When In4Si3GeO14 [R-3m, #166] is calculated with r²SCAN0 (remark: doubtful: it includes the strain energy of another functional's geometry), the In2Ge2O7–In2Si2O7 mixing energy (Fd-3m endmembers as reference) is -1.339 meV/atom.